{"compound": "surface reaction Ru(C2H5)(ads) + O(ads) → Ru(C2H4)(ads) + OH(ads) on Ru(10-11)", "method": "harmonic transition-state theory on rev-vdW-DF2", "remark": "this method missed its lab check on barriers", "log10 of the forward rate constant in s⁻¹ (200 °C, per site at unit coverages)": 3.0, "log10 of the forward rate constant in s⁻¹ (300 °C, per site at unit coverages)": 4.6, "log10 of the forward rate constant in s⁻¹ (400 °C, per site at unit coverages)": 5.7, "log10 of the backward rate constant in s⁻¹ (300 °C, per site at unit coverages)": 7.3}
{"compound": "decomposition of surface-bound H2 to 2 surface-bound hydrogen atoms on the Mo(321) facet", "method": "harmonic transition-state theory on r2SCAN+rVV10//rev-vdW-DF2", "remark": "the same calculation in rev-vdW-DF2 missed its lab check on barriers; it probably has a faster way to split", "log10 of the forward rate constant in s⁻¹ (200 °C)": 13.0, "log10 of the forward rate constant in s⁻¹ (300 °C)": 13.1, "log10 of the forward rate constant in s⁻¹ (400 °C)": 13.1, "log10 of the backward rate constant in s⁻¹ (300 °C, per site at unit coverages)": 2.6, "log10 of the reaction probability per collision from the gas (300 °C)": 0.0}